First-principles data

We ran PET-OMat-S (machine-learned potential) on hexagonal Ni2Sn3 (P63/mmc, no. 194) and found that its compression modulus is 94 GPa.
When monoclinic Sc8C2O(110) surface (C2/m, no. 12) (5.6 Å thin film) is calculated with DFT-HSE06, the calculated Eg is 0.00 eV.
We ran DFT-HSE06 on trigonal RaCa2As2(11-20) surface (P-3m1, no. 164) (9.7 Å thin film) and found that its valence band maximum below the vacuum level is 3.91 eV.
We ran vdW-DF2 on rhombohedral BiRu3O6 (R3, no. 146) and found that its electronic density of states near the Fermi level (within about 0.4 eV) is 0.663 states/eV per atom.
When monoclinic Sr3Pb5O8 (Cm, no. 8) is calculated with rev-vdW-DF2, the cell volume per atom is 17.9 Å³/atom.
We ran DFT-PBEsol on orthorhombic BaSr5ZrO8 (Immm, no. 71) and found that its electron effective mass m* is 0.65 mₑ.
We ran DFT-PBEsol on tetragonal RbNa2SbO4(100) surface (I-42m, no. 121) (14.9 Å thin film) and found that its surface energy σ is 0.50 J m⁻².
When Hf2SnGeO8 (I-4m2) is calculated with DFT-PBEsol, the E_form is -2.56 eV atom⁻¹.
We ran MS0 on a neutral vacant In site (Va_In) in a sheet of InNbO3 (30 atoms per supercell) (remark: doubtful: differences from other cells or methods may come from unequal k-meshes, smearings or other settings) and found that its max. atomic spin moment ms is 0.395 μ_B.
When tetragonal NbRu5Al4(110) surface (P4/mmm, no. 123) (4.3 Å thin film) is calculated with DFT-r2SCAN, the electronic density of states near the Fermi level (within about 0.2 eV) is 1.200 states/eV per atom.
When rhombohedral Zn5SSe3Te (R3m, no. 160) is calculated with DFT-PBEsol, the E_form is -0.62 eV atom⁻¹.
When orthorhombic Ba3Au4(010) surface (Immm, no. 71) (11.7 Å thin film) is calculated with DFT-PBEsol, the electronic density of states near the Fermi level (within about 0.2 eV) is 0.546 states/eV per atom.
We ran DFT-r2SCAN on a neutral Ni self-interstitial (Ni_i) in tetragonal SrNi6P2 (P4/mmm, no. 123) (36 atoms per supercell) (remark: doubtful) and found that its total magnetization of the cell is 6.598 μ_B.
We ran DFT-PBEsol on monoclinic Cs2Na3Br5 (C2/m, no. 12) and found that its cell volume per atom is 34.2 Å³/atom.
We ran DFT-PBEsol on the (11-20) surface of CoCu3 (P-6m2) (6.2 Å film) and found that its electronic density of states near the Fermi level (within about 0.2 eV) is 0.736 states/eV per atom, its spin polarization P close to the Fermi level is -51.81 % and its max. atomic spin moment ms is 1.816 μ_B.
As measured, MoTe2 (1T', P21/m) has an optical gap of 0.06 eV (monolayer, mechanically exfoliated, approximate, FTIR absorption). We ran HSE06+D3(BJ) on 1T'-molybdenum(IV) telluride and found that its calculated Eg is 0.00 eV.
When tetragonal Sn4GeSe5(110) surface (I4, no. 79) (13.1 Å thin film) is calculated with DFT (LDA), the valence band maximum below the vacuum level is 4.53 eV.
When Nb at the Sc position (Nb_Sc) in rock-salt scandium monoselenide (Fm-3m, no. 225) (1 out of 16) is calculated with DFT (LDA), the electronic density of states near the Fermi level (within about 0.4 eV) is 0.645 states/eV per atom.
We ran DFT-PBEsol on orthorhombic Hf3AlC (Cmcm, no. 63) and found that its electronic density of states near the Fermi level (within about 0.4 eV) is 0.574 states/eV per atom.
We ran DFT-HSE06 on the (110) surface of ZnGeN2 (I-42d) (8.0 Å film) and found that its surface energy σ is 1.88 J m⁻².
We ran HSE12 on Al3NiPt (P3m1) and found that its cell volume per atom is 14.7 Å³/atom.
When a neutral vacant Cs site (Va_Cs) in orthorhombic Cs2Zn3S4 (Ibam, no. 72) (relative to the pure elements, supercell of 36 atoms) is calculated with SevenNet-l3i5 (machine-learned potential), the energy of formation is 1.87 eV.
When tetragonal Cr8Ru (I4/mmm, no. 139) is calculated with HSEsol, the electronic density of states near the Fermi level (within about 0.4 eV) is 0.576 states/eV per atom.
We ran BEEF-vdW on Ru at the Co position (Ru_Co) in a sheet of CoO2 (cobalt(IV) oxide) (1 out of 12) and found that its work function is 7.95 eV.
When monoclinic VIr2Te6 (C2/m, no. 12) is calculated with DFT-r2SCAN, the electronic density of states near the Fermi level (within about 0.4 eV) is 0.421 states/eV per atom, the spin polarization P close to the Fermi level is 14.72 % and the max. atomic spin moment ms is 2.088 μ_B.
When Rh2Co4Pt (R3m) is calculated with PET-OMat-S (machine-learned potential) (remark: without LO-TO splitting), the highest optical phonon frequency at Γ is 268 cm⁻¹.
We ran MACE-MPA-0 (machine-learned potential) on monoclinic Sc2CuGe2(010) surface (C2/m, no. 12) (8.1 Å thin film) and found that its surface energy σ is 1.41 J m⁻².
We ran DFT-PBEsol on Li at the Cu position (Li_Cu) in hexagonal BaCu2Al3 (P6/mmm, no. 191) (1 out of 12) and found that its electronic density of states near the Fermi level (within about 0.4 eV) is 0.373 states/eV per atom.
We ran DFT-PBEsol on monoclinic ScNi8P2(001) surface (C2/m, no. 12) (6.7 Å thin film) and found that its surface energy σ is 2.17 J m⁻².
We ran DFT-PBEsol on Pb at the Pt position (Pb_Pt) (next to 4 Mn, 6 Ni and 2 Pt) in orthorhombic MnFePt2Ni4 (Pmm2, no. 25) (1 out of 8) and found that its electronic density of states near the Fermi level (within about 0.4 eV) is 0.753 states/eV per atom, its spin polarization P close to the Fermi level is -24.66 % and its max. atomic spin moment ms is 3.507 μ_B.
We ran MS-B86bl on a neutral B interstitial in HfTiMo2N2 (Pm) (24-atom cell, from the pure elements) (remark: doubtful: it includes the strain energy of another functional's geometry) and found that its energy of formation is 0.70 eV.
We ran r2SCAN+SOC on the (110) surface of Ca3Ag2Zn (P4/mmm) (5.1 Å film) and found that its electronic density of states near the Fermi level (within about 0.2 eV) is 0.774 states/eV per atom.